InGaZnO4 in P2/m, Zn on In's site, Ga and Zn ordered in rows, charge 0, spin 1/2, on the In site with 6 O at a mean 2.19 Å, about C2h symmetry by r²SCAN on HSE06 geometries => total gallium spin population -0.01 electrons, total indium spin population -0.01 electrons, total oxygen spin population 0.85 electrons, total zinc spin population 0.17 electrons